Simulation summary

[LAK] Mo3As2P (R32) (remark: doubtful: it includes the strain energy of another functional's geometry): mixing energy relative to MoP and MoAs in the P-6m2 structure = 19.18 meV per atom